First-principles data

We ran r2SCAN+U and HSE06 on tetragonal CaYMo₂O₈ in I4̄ (remark: signs depend on the cell's orientation) and found that its piezoelectric constant e14 is -0.28 C/m², its piezoelectric constant e15 is 0.03 C/m², its piezoelectric constant e31 is -0.27 C/m² and its piezoelectric constant e36 is 0.47 C/m².
We ran r2SCAN meta-GGA on orthorhombic Nb₂BN in Cmcm and found that its rms vibrational amplitude of Nb in the a direction at 298 K is 0.049 Å, its RMS atomic displacement (Nb, b axis, 298 K) is 0.048 Å, its Nb c-axis RMS displacement at 298 K is 0.048 Å, its rms vibrational amplitude of B in the a direction at 298 K is 0.058 Å, its RMS atomic displacement (B, b axis, 298 K) is 0.069 Å and its B c-axis RMS displacement at 298 K is 0.057 Å.
When orthorhombic HgZnSe₂ in Pmn2₁ (evaluated at temperature T = 300 K) is calculated with r2SCAN+rVV10, the phonon frequency below which 50% of the heat is carried is 48 cm^-1 and the phonon frequency below which 90% of the heat is carried is 101 cm^-1.
We ran r2SCAN + spin-orbit coupling on holes in AgCd2InSe4 in I-42m (remark: The undoped crystal's own electrons and holes change the coefficient by 10 μV/K or more up to 10¹⁹ per cm³ at 900 K, and the second set's often at heavier doping and lower temperature too. Those values hang on the gap, and on giving electrons and holes the same relaxation time. r2SCAN usually makes a gap too narrow. HSE06 gives these bands a gap of 1.13 eV) and found that its maximum PF/τ at room temperature is 7.9 ×10¹⁰ W/(m K² s), its maximum PF/τ at 600 K is 28 ×10¹⁰ W/(m K² s) and its maximum PF/τ at 900 K is 46 ×10¹⁰ W/(m K² s).
We ran r2SCAN meta-GGA on gamma2-Cr₅Al₈ and found that its NN Cr–Al separation is 2.57 Å.
When orthorhombic MgMnO₃ in Pnma (evaluated at temperature T = 300 K) is calculated with r2SCAN+U, the phonon frequency below which 50% of the heat is carried is 91 cm^-1 and the phonon frequency below which 90% of the heat is carried is 332 cm^-1.
When hexagonal Ca₅Ir₃O₁₂ in P6̄2m is calculated with r2SCAN meta-GGA, the magnetic moment is 0.08 Bohr magnetons per atom.
We ran r2SCAN meta-GGA on rhombohedral CuGeO₃ (copper germanate) in R3̄ and found that its √⟨u²⟩ per Cartesian component for Cu at 298 K is 0.089 Å, its √⟨u²⟩ per Cartesian component for Ge at 298 K is 0.083 Å and its √⟨u²⟩ per Cartesian component for O at 298 K is 0.109 Å.
We ran r2SCAN meta-GGA on monoclinic Li₃Sc(BO₃)₂ in P2₁/c and found that its E_hull is 0.0 meV/atom, its E_coh per atom is 5.98 eV/atom and its mass per unit volume is 2.65 g/cm^3.
When cubic perovskite BZO is calculated with r2SCAN meta-GGA, the calculated min. direct gap is 3.96 eV. Experiment gives BaZrO3 (Pm-3m) a smallest direct gap of 5.3 eV (cubic perovskite, Γ-Γ).
We ran r2SCAN + spin-orbit coupling on electrons in Zn3WN4 in I-42m and found that its Seebeck coefficient at 900 K and a carrier concentration of 1e+18 cm⁻³ is -706 μV/K, its Seebeck coefficient at 900 K and a carrier concentration of 1e+19 cm⁻³ is -508 μV/K, its Seebeck coefficient at 900 K and a carrier concentration of 1e+20 cm⁻³ is -312 μV/K and its Seebeck coefficient at 900 K and a carrier concentration of 1e+21 cm⁻³ is -131 μV/K.
When p-type conduction in rhombohedral K₃AuSe₂ in R3̄c is calculated with HSE06 + spin-orbit coupling, the Seebeck coefficient at 600 K and a carrier concentration of 1e+18 cm⁻³ is 770 μV/K, the Seebeck coefficient at 600 K and a carrier concentration of 1e+19 cm⁻³ is 571 μV/K, the Seebeck coefficient at 600 K and a carrier concentration of 1e+20 cm⁻³ is 373 μV/K and the Seebeck coefficient at 600 K and a carrier concentration of 1e+21 cm⁻³ is 173 μV/K.
We ran r2SCAN meta-GGA on tetragonal KNaLaNbO₅ in P4/nmm and found that its max. polar LO freq. is 856 cm^-1.
When tetragonal BaZnAsF in P4/nmm is calculated with HSE06 + spin-orbit coupling, the undoped Seebeck coefficient at 600 K in the density-of-states scattering model is -709 μV/K and the undoped Seebeck coefficient at 900 K in the density-of-states scattering model is -505 μV/K.
We ran r2SCAN meta-GGA on monoclinic Hf₃NiPd₃As₄ in Pm and found that its √⟨u²⟩ per Cartesian component for Hf at 298 K is 0.070 Å, its √⟨u²⟩ per Cartesian component for Ni at 298 K is 0.090 Å, its √⟨u²⟩ per Cartesian component for Pd at 298 K is 0.084 Å and its √⟨u²⟩ per Cartesian component for As at 298 K is 0.074 Å.
When Ba3SiO in Pnma is calculated with r2SCAN + spin-orbit coupling (remark: The undoped crystal's own electrons and holes change the coefficient by 10 μV/K or more up to 10¹⁹ per cm³ at 600 K and up to 10²⁰ at 900 K, and the second set's often at heavier doping and lower temperature too. Those values, of which some even have their sign reversed, hang on the gap, and on giving electrons and holes the same relaxation time. r2SCAN usually makes a gap too narrow. HSE06 gives these bands a gap of 0.60 eV), the ratio of electrical conductivity to relaxation time at room temperature without doping is 0.00060 ×10¹⁸ per Ω m s, the ratio of electrical conductivity to relaxation time at 600 K without doping is 0.10 ×10¹⁸ per Ω m s and the ratio of electrical conductivity to relaxation time at 900 K without doping is 0.77 ×10¹⁸ per Ω m s.